First-principles data

Ag2AlGaS4 (I-42m, #121) was studied in HSE06, where its volume equals 21.5 Å³/atom.

Within rVV10, CClF3 (Cmc21, #36) (remark: doubtful: two programs disagree under rVV10) is found to have a volume of 15.5 Å³/atom.

MoSnSSe3 (Cm, #8) was studied in rev-vdW-DF2, where its volume equals 23.2 Å³/atom.

Zr4TiMg5 (P4/mmm, #123) (+2% biaxial strain in the (001) plane) was studied in PBEsol, where its volume equals 20.8 Å³/atom.